La2ZnTi2O8 (P-4m2)
functional: DFT (r2SCAN)
average QTAIM charge of La: 2.13 e
average QTAIM charge of Zn: 1.37 e
average QTAIM charge of Ti: 2.31 e
average QTAIM charge of O: -1.28 e

Zn3MnSe4 (P-43m)
functional: DFT (r2SCAN)
average QTAIM charge of Zn: 0.84 e
average QTAIM charge of Mn: 1.13 e
average QTAIM charge of Se: -0.91 e

Ni15ZnGe4 (P4/mmm)
functional: DFT (r2SCAN)
average QTAIM charge of Ni: -0.08 e
average QTAIM charge of Zn: 0.32 e
average QTAIM charge of Ge: 0.22 e

orthorhombic europic fluoride
functional: DFT (r2SCAN)
average QTAIM charge of Eu: 2.36 e
average QTAIM charge of F: -0.79 e

Ca2PdPt3Ga4 (P-4m2)
functional: DFT (r2SCAN)
average QTAIM charge of Ca: 1.46 e
average QTAIM charge of Pd: -0.56 e
average QTAIM charge of Pt: -1.39 e
average QTAIM charge of Ga: 0.45 e

Ni14GaSn (P4/mmm)
functional: DFT (r2SCAN)
average QTAIM charge of Ni: -0.07 e
average QTAIM charge of Ga: 0.42 e
average QTAIM charge of Sn: 0.56 e

Y2RuGa (P4/mmm)
functional: DFT (r2SCAN)
average QTAIM charge of Y: 1.53 e
average QTAIM charge of Ru: -1.75 e
average QTAIM charge of Ga: -1.30 e

Ba3P (R-3m)
functional: r2SCAN+rVV10
average QTAIM charge of Ba: 0.63 e
average QTAIM charge of P: -1.89 e

Mg2Zn15Al2 (R-3m)
functional: DFT (r2SCAN)
average QTAIM charge of Mg: 1.60 e
average QTAIM charge of Zn: -0.29 e
average QTAIM charge of Al: 0.56 e

Fr2MgZn3F12 (R-3m)
functional: DFT (r2SCAN)
average QTAIM charge of Fr: 0.96 e
average QTAIM charge of Mg: 1.80 e
average QTAIM charge of Zn: 1.69 e
average QTAIM charge of F: -0.73 e

Ba3RhAg (P2_1/m)
functional: DFT (r2SCAN)
average QTAIM charge of Ba: 0.95 e
average QTAIM charge of Rh: -1.24 e
average QTAIM charge of Ag: -1.60 e

Cu3TaNbO8 (P1)
functional: r2SCAN+U
average QTAIM charge of Cu: 1.26 e
average QTAIM charge of Ta: 2.98 e
average QTAIM charge of Nb: 2.84 e
average QTAIM charge of O: -1.20 e

C6H5N2NaO6 (C2)
functional: r2SCAN+rVV10
average QTAIM charge of Na: 0.90 e
average QTAIM charge of C: 0.24 e
average QTAIM charge of O: -0.76 e
average QTAIM charge of N: 0.30 e
average QTAIM charge of H: 0.32 e

ZrNbB4 (Immm)
functional: DFT (r2SCAN)
average QTAIM charge of Zr: 1.67 e
average QTAIM charge of Nb: 1.36 e
average QTAIM charge of B: -0.76 e

Nb4CrSi3 (I4/mcm)
functional: DFT (r2SCAN)
average QTAIM charge of Nb: 0.80 e
average QTAIM charge of Cr: 0.43 e
average QTAIM charge of Si: -1.21 e

Nb5V (Cmmm)
functional: DFT (r2SCAN)
average QTAIM charge of Nb: -0.04 e
average QTAIM charge of V: 0.18 e

LiScTeS4 (Imma)
functional: DFT (r2SCAN)
average QTAIM charge of Li: 0.90 e
average QTAIM charge of Sc: 1.88 e
average QTAIM charge of Te: 1.32 e
average QTAIM charge of S: -1.02 e

Nb2CoPt5 (Amm2)
functional: DFT (r2SCAN)
average QTAIM charge of Nb: 1.64 e
average QTAIM charge of Co: 0.28 e
average QTAIM charge of Pt: -0.71 e

K3Cd4F12 (Im-3)
functional: DFT (r2SCAN)
average QTAIM charge of K: 0.91 e
average QTAIM charge of Cd: 1.56 e
average QTAIM charge of F: -0.75 e

cubic Laves phase HfCr2
functional: DFT (r2SCAN)
average QTAIM charge of Hf: 1.14 e
average QTAIM charge of Cr: -0.57 e

MnTaNbO6 (P2_12_12)
functional: r2SCAN+U
average QTAIM charge of Mn: 1.63 e
average QTAIM charge of Ta: 2.99 e
average QTAIM charge of Nb: 2.84 e
average QTAIM charge of O: -1.24 e

MoPt2 (Immm)
functional: DFT (r2SCAN)
average QTAIM charge of Mo: 1.09 e
average QTAIM charge of Pt: -0.54 e

CaAl4Te7 (Pmn2_1)
functional: r2SCAN+rVV10
average QTAIM charge of Ca: 1.52 e
average QTAIM charge of Al: 1.98 e
average QTAIM charge of Te: -1.35 e

Mn2Ni9Ir (P4/mmm)
functional: DFT (r2SCAN)
average QTAIM charge of Mn: 0.68 e
average QTAIM charge of Ni: -0.09 e
average QTAIM charge of Ir: -0.52 e